crystal; system; theory; remark; ⁷³Ge isotropic HF parameter a [MHz]; anisotropic ⁷³Ge hyperfine coupling constant b (A∥ = a + 2b) [MHz]
germanium (Ge); C–H defect pair (C_Ge–H_i), at the measured lattice, charge 0, spin 1/2, about C3v symmetry, nucleus: Ge with 1 H at 2.17 Å and 3 Ge at 2.41 to 2.42 Å, with the most spin; DD-PBE0 on HSE06 geometries; the isotropic part lacks core polarization; -50.5; -24.3